Simulation summary

crystal & case & theory & distance from Na to As (the 4 nearest As) [Å] & stretching force constant between Na and As (the 4 nearest As) [eV/Å²] \\
\hline
gallium(III) arsenide (GaAs) & Na_Ga, defect charge of -2 & r²SCAN & 2.61 & 4.4 \\